PBEsol gives ScTe2 (space group Immm, no. 71) a B0 of 58 GPa.
PET-MAD-S 1.6+D3(BJ) (machine-learned potential) predicts that Ta2NbSe6H3 (space group Cm) has a volume per atom of 17 A^3/atom.
PBEsol+DMFT predicts that the point defect Ni(Ag) in CdAgLaP2 (space group P3m1, no. 156) (1 in 9) has a long-time d-shell moment in the paramagnet (maximum over sites) of 0.769 μ_B and a largest instantaneous d-electron local moment of 1.076 μ_B.
r2SCAN gives Al2BP2As (space group P3m1, no. 156) a calculated widest band gap in the vicinity of the Fermi level of 0.865 eV and a calculated energy gap between occupied and unoccupied states of 0.865 eV.
PBEsol predicts that Bi2La3S(11-20) (space group P-3m1, no. 164) (6.7 Å film) has a DOS within ~0.2 eV of EF of 0.529 states/eV per atom.
HSE03 gives a neutral Ca vacancy (8-fold site) in Ca3MgAg2 (space group P4/mmm) (24-atom cell) a DOS within ~0.4 eV of EF of 0.609 states/eV per atom.
r2SCAN predicts that the neutral point defect Zn(Cd) in Zn2CdS2Te (space group P3m1, no. 156) (24-atom cell) has an average displacement of first-nearest-neighbor atoms away from the defect site of -0.155 Å and a maximum change in position of a host atom of 0.167 Å.
PET-OMat-S (machine-learned potential) predicts that the neutral point defect V(Ni) (site 2 of 4) in Ni8LaCa3 (space group R3m, no. 160) (36-atom cell, from the pure elements) has a defect formation enthalpy ΔHf of 1.5 eV.
r2SCAN+SOC predicts that the point defect Se(S) (next to 6 Y) in Y2SrS3 (space group P-3m1, no. 164) (1 in 12) has a DOS within ~0.4 eV of EF of 0.312 states/eV per atom.
mTASK predicts that an ultrathin sheet of Bi2O2BrI (space group P4mm, no. 99) (1 layer) (remark: doubtful) has a CBM depth below vacuum of 4.0 eV.
mBEEF predicts that an ultrathin sheet of AlLiP2S6 (space group C2/c, no. 15) (2 layers) has a CBM depth below vacuum of 3.6 eV.
LDA gives TiMnSb (space group P63/mmc) (remark: doubtful) a DOS within ~0.2 eV of EF of 1.044 states/eV per atom, a spin polarization near the Fermi level of -27.72 % and a maximum spin magnetic moment on a single atom of 2.857 μ_B.
r2SCAN predicts that Al2InIr3(110) (space group P4/mmm, no. 123) (4.2 Å film) has a DOS within ~0.2 eV of EF of 0.740 states/eV per atom.
PET-MAD-S 1.6 (machine-learned potential) gives W5Ta3 (space group Im-3m, no. 229) a mixing energy relative to W and Ta in the Im-3m structure of -78.59 meV/atom, a polycrystalline Poisson's ratio ν (Hill average) of 0.318, a polycrystalline longitudinal elastic wave velocity vl of 4.094 km s⁻¹, a S-wave velocity of the polycrystalline material of 2.116 km s⁻¹ and a θD from elastic constants of 276.4 K.
LDA gives the point defect B(O) in Zr6NO (space group P-31c, no. 163) (1 in 4) a DOS within ~0.4 eV of EF of 0.806 states/eV per atom.
HSE06 gives the (100) surface of SrCo2PAs (space group I4mm) (3.8 Å film) a calculated energy band gap of 0.0 eV.
LDA gives the (0001) surface of Fe2Al (space group P-3m1) (5.1 Å film) (remark: doubtful) a magnetic moment of 0.0 Bohr magnetons per atom.
HSE06 predicts that the (001) surface of BaPtGa (space group P213) (6.8 Å film) has a WF of 2.8 eV.
HSE06 predicts that GaIn4AsSb4(100) (space group I-4m2, no. 119) (9.0 Å film) has an ionization potential of 4.9 eV.
PET-OMat-S (machine-learned potential) gives AlHg2AgSe4 (space group I-42m, no. 121) a min. optical phonon freq. at Γ (imag. as negative) of 23.60 cm⁻¹.
r2SCAN gives IrKS2(11-20) (space group R-3m, no. 166) (3.7 Å film) a surface energy per unit area of 0.7 J/m².
HSE06 predicts that Rb4CdP2 (space group R-3m) has a calculated energy band gap of 1.3 eV.
PBEsol gives ScSmSi(100) (space group I4/mmm, no. 139) (8.5 Å film) a WF of 2.9 eV.
r2SCAN gives MoYN3(110) (space group P21/m, no. 11) (8.9 Å film) an ionization potential of 5.5 eV.